bond scission of adsorbed Ni(PF3)4 that gives Ni(PF3)3* and PF3* on the Si-terminated (111) surface of NiSi2 / harmonic transition-state theory on optB88-vdW//rev-vdW-DF2 (remark: the same calculation in rev-vdW-DF2 missed its lab check on barriers; only an estimate, as no saddle converged) / decadic logarithm of the forward rate coefficient in s⁻¹ at 200 °C 0.2 / decadic logarithm of the forward rate coefficient in s⁻¹ at 300 °C 2.5 / decadic logarithm of the forward rate coefficient in s⁻¹ at 400 °C 4.0 / log10 of the site-normalized backward rate constant in s⁻¹ at unit coverages, 300 °C 0.5 / base-10 logarithm of the reactive sticking coefficient at 300 °C -9.6
clean molybdenum (110) surface, reaction HBpin → B(pin)* + H* (HBpin = pinacolborane), 1.12 nm² cell / r²SCAN+rVV10 / d_TS(B–H) of the bond cleaved in the reaction 1.71 Å / lower bound on the imaginary frequency along the reaction coordinate at the transition state 586 cm-1 / zero-point energy correction to the transition-state energy relative to the separated reactants -0.16 eV
Ru/a-W5Si3/Ru junction with an approximately 10 Å film of melt-quenched W5Si3 between hcp Ru(0001) slabs, the lowest in energy of 3 small samples, listed from the bottom up, close-packed rows parallel / r²SCAN (remark: a learned potential made the glass) / areal Bader charge density of the bottom Ru -3.5 e/nm² / net Bader charge per unit area of the W5Si3 7.4 e/nm² / Q_Bader/A of the upper Ru -3.9 e/nm²
a-InZnO (In:Zn = 1:5), Zn atom (bonded to 4 O at 1.92 to 2.06 Å) (the higher in coupling of 2 such), defect-free, quenched sample 1 / LAK on r²SCAN geometries (remark: such values missed their lab check; a learned potential made the glass) / electric quadrupole interaction constant C_Q(⁶⁷Zn) 26.8 MHz
the gas-phase dissociation TaF3Cl⁻ → TaF3 + Cl⁻ / ωB97M-V//ωB97X-D3(BJ) (remark: not checked against measurements) / E_diss at 0 K 2.49 eV
hydroxylated (-111) surface of monoclinic HfO2 with 2.3 terminal OH/nm² and 2.3 bridging OH/nm², band of the rock of CH3 bonded to Si (mixed with the bend of OH bonded to two Hf; antisymmetric Si-C stretch of CH3 bonded to Si; the 2nd highest in wavenumber of 3 such; 2 modes per cell) at the reacting site after the step O-H* + SiMe3Cl → O-SiMe3* + HCl, 1.3 nm² cell / rev-vdW-DF2 (remark: such values missed their lab check in r2SCAN+rVV10; the product may have lower forms) / intensity-weighted average harmonic wavenumber 762 cm-1
HF-induced splitting of the Si–N bond in a water-solvated silicon nitride cluster (Si(NH2)(OH)2-N(SiH3)2), 3 further explicit waters, etchant at 1 mol/L, associative path / ωB97M-V/C-PCM//B3LYP-D4 (remark: this method missed its lab check) / Gibbs free energy of association of the separated reactants into the reactant complex at 25 °C 4.0 kJ/mol / first transition-state free energy referenced to the reactants at infinite separation (silicon–fluorine bond formation, 25 °C) 27.0 kJ/mol / ΔG for forming the first intermediate, an adduct, from the separate reactants at 25 °C -29.0 kJ/mol / free energy of intermediate 2 (an adduct) with respect to the isolated reactants at 25 °C 44.2 kJ/mol / free energy of adduct intermediate IM3 with respect to the isolated reactants at 25 °C 27.2 kJ/mol / fourth transition-state free energy with respect to infinitely separated reactants (silicon–nitrogen bond cleavage, 25 °C) 27.5 kJ/mol
hydroxylated (0001) surface of α-Al2O3 with a bridging OH density of 15.3 nm⁻², S atom (in CH3O3S; bonded to 3 O and C; accepting 2 H bonds from O) of the adsorbed product of the step OH* + MeSO3H → O3SMe* + H2O, coverage 0.73 per nm² / r²SCAN ΔSCF on r²SCAN+rVV10 geometries (remark: not checked against measurements; the product may have lower forms) / S 2p3/2 core-level shift relative to S bonded to 3 O and C in gas-phase MeSO3H -2.11 eV / initial-state part of the S 2p3/2 shift (relative to S bonded to 3 O and C in gaseous MeSO3H) -0.89 eV / final-state (screening) part of the S 2p3/2 shift (relative to S bonded to 3 O and C in gaseous MeSO3H) -1.22 eV
otherwise H-covered Si(001)-2×1, with one As atom just under the site, reaction Si2H6(g) → SiH3* + SiH3* (dissociative adsorption) at the two atoms of one dimer (bare Si and bare Si), 2.36 nm² cell / transition-state theory on rev-vdW-DF2//r²SCAN+rVV10 (remark: r2SCAN+rVV10 missed its lab check on barriers; a lower path may exist) / base-10 logarithm of the rate constant (s⁻¹) at 800 °C, with the adsorbed state as the initial state 7.1 / base-10 logarithm of the rate constant (s⁻¹) at 1000 °C, with the adsorbed state as the initial state 8.0
aqueous half-reaction [MoO3F(OH)]²⁻ + H2O + H⁺ + e⁻ ⇌ [MoOF(OH)4]²⁻ / LC-ωPBE-D3(BJ)/SMD//B3LYP-D4 with no outer waters (remark: the same calculation in ωB97M-V/SMD missed its lab check; the method's mean absolute error on like measurements is 0.44 V) / E°_red (vs. SHE) -0.11 V
cubic Al3Sc (space group Pm-3m, cubic), Cl at an interstitial site (Cl_i), another low site, Cl next to 3 Al and 1 Sc, 1.67 Å from the nearest ideal Al site / PBEsol on rescaled r²SCAN geometries (remark: not checked against measurements) / relative energy (above r2SCAN's most stable site, which has Cl next to 4 Al and 2 Sc, host Al displaced off the lattice sites; without zero-point energy) 0.04 eV
hexagonal NbSi2 (space group P6222, hexagonal), Pt substituting for Nb (Pt_Nb) / RPBE (remark: not checked against measurements) / defect formation energy relative to the lowest-energy Pt site at the Nb-rich limit where a native defect becomes spontaneous 2.87 eV / defect formation energy relative to the lowest-energy Pt site at the Si-rich limit where a native defect becomes spontaneous 0.00 eV / formation energy above that of the most favorable Pt site, for chemical potentials at the middle of their allowed range 0.00 eV
the reaction Al(CH3)3* + RuCl4* → Al(CH3)3Cl* + RuCl3* on Ru(0001) / harmonic transition-state theory on optB88-vdW//rev-vdW-DF2 (remark: the same calculation in rev-vdW-DF2 missed its lab check on barriers; only an estimate, as no saddle converged) / common logarithm of the rate constant of the forward reaction in s⁻¹ per site, at 200 °C and unit coverages 10.6 / common logarithm of the rate constant of the forward reaction in s⁻¹ per site, at 300 °C and unit coverages 11.0 / common logarithm of the rate constant of the forward reaction in s⁻¹ per site, at 400 °C and unit coverages 11.3
isolated neutral He–Y atom pair, lowest electronic state found, relative to the separate atoms / scalar-relativistic MP2 (remark: not checked against measurements) / potential energy of interaction with the atoms 1.3 Å apart 7.390 eV / potential energy of interaction with the atoms 1.4 Å apart 4.988 eV / potential energy of interaction with the atoms 1.5 Å apart 3.371 eV / potential energy of interaction with the atoms 1.6 Å apart 2.294 eV / potential energy of interaction with the atoms 1.8 Å apart 1.163 eV / potential energy of interaction with the atoms 2 Å apart 0.709 eV
4H-SiC, Sc substituting for C (Sc_C), on the 2b site with 4 Si neighbours at a mean 1.88 Å, in the growth that favours it most, with chemical potentials relative to the elements of -1.22 eV for Sc and -0.06 eV for C / r²SCAN with HSE06 band edges + a polaron self-interaction correction (remark: not converged with the cell's size; not checked against measurements) / E_f(q = 0, E_F = E_VBM) 9.64 eV
gaseous SiF3(NHMe), name: trifluoro(methylamino)silane / ωB97X-D3(BJ) / Hirshfeld charge of the silicon atom 0.61 e / net charge on each F atom from Hirshfeld population analysis -0.19 e / Hirshfeld charge on the methylamido ligand -0.03 e
AlAs (space group F-43m), in shear on (111) along [1-10], other stresses relaxed / r²SCAN / volumetric strain at a shear strain of 1.4% 0.0 % / volumetric strain at a shear strain of 3.5% 0.0 % / volumetric strain at a shear strain of 7% -0.1 % / volumetric strain at a shear strain of 10.5% -0.3 % / volumetric strain at a shear strain of 14% -0.6 % / volumetric strain at a shear strain of 17.5% -1.0 %
the transition state of the gas-phase silylation SiCl4 + SiH2Cl2 → SiHCl2SiCl3 + HCl, singlet path / ωB97X-D3(BJ) / length of the Si-Cl bond being cleaved 2.49 Å / Si-Cl Mayer bond order (breaking bond) 0.58 / length of the H-Si bond being cleaved 1.79 Å / H-Si Mayer bond order (breaking bond) 0.29 / forming-bond distance r(Si–Si) 2.61 Å / forming Si···Si Mayer bond order 0.51
rutile TiO2 (space group P42/mnm), Ga on Ti's site, charge 0, spin 1/2, about C1 symmetry, nucleus: O with 3 Ti at 1.92 to 2.04 Å, 2.74 Å from the atom with the most spin, mean of 2 alike / HSE / integrated p spin density inside the atomic PAW sphere 0.018 electrons
low-density amorphous structure of InGaZnO4 at 5.53 grams per cubic centimetre, Ga atom (bonded to 4 O; 3.40 Å from the defect) at an O vacancy holding one H (charge -1; as H on metal; the missing O was bonded to 1 In, 1 Ga and 2 Zn; nearest metals Ga at 1.9 Å, Zn at 2.0 Å, In at 2.2 Å, Zn at 2.7 Å and Ga at 3.5 Å) / r²SCAN (remark: such values missed their lab check; a learned potential made the glass; it may ionize in a larger cell; metals trap two of the electrons, and in HSE06 such forms are almost never as stable as charge +1) / gallium-71 quadrupolar coupling C_Q 11.6 MHz / EFG asymmetry parameter η 0.61
H2SO4-aided reaction of Si(NH2)2F-NHSiH3 (SiN cluster model) with liquid water to break the Si-N bond, 3 further explicit waters, etchant at 1 mol/L, its parts already together, associative path / ωB97M-V/C-PCM//B3LYP-D4 (remark: this method missed its lab check) / Gibbs free energy of intermediate 7 (adduct) relative to the separated reactants at 25 °C -87.5 kJ/mol / Gibbs energy of the eighth intermediate relative to the separated reactants (adduct, 25 °C) -112.5 kJ/mol / Gibbs energy of the ninth transition state relative to the separated reactants (Si-N breaks, 25 °C) -92.4 kJ/mol / Gibbs free energy change from the separated reactants to the product complex at 25 °C -131.0 kJ/mol
the gas-phase dissociative electron attachment e⁻ + SbCl2Br → SbClBr⁻ + Cl / r²SCAN-D4//ωB97X-D3(BJ) (remark: not checked against measurements; a ground state's spin is unsure) / thermochemical threshold E_th(0 K) 1.43 eV
a-InZnO (In:Zn = 1:3), Zn atom (bonded to 4 O; 3.69 Å from the defect) at an O vacancy (charge +2; the missing O was bonded to 1 In and 3 Zn; nearest metals In at 2.1 Å, Zn at 2.3 Å, Zn at 2.7 Å, Zn at 3.1 Å and Zn at 3.2 Å) / r²SCAN (remark: not checked against measurements; a learned potential made the glass; without the cell's charged background, about 0.2 eV higher per unit of positive charge; with the core hole its sign may differ) / initial-state chemical shift of the Zn 1s binding energy from its mean in the defect-free film 0.53 eV / initial-state zinc 1s core-electron binding energy minus that of the same atom without the defect 0.40 eV
CH3C(CH2)(CH3)NH2* → CH3C(CH)(CH3)NH2* + H* on Rh(111) / harmonic transition-state theory on optB88-vdW//rev-vdW-DF2 (remark: the same calculation in rev-vdW-DF2 missed its lab check on barriers) / decadic logarithm of the forward rate coefficient in s⁻¹ at 200 °C 9.2 / decadic logarithm of the forward rate coefficient in s⁻¹ at 300 °C 9.9 / decadic logarithm of the forward rate coefficient in s⁻¹ at 400 °C 10.3 / log10 of the site-normalized backward rate constant in s⁻¹ at unit coverages, 300 °C 7.6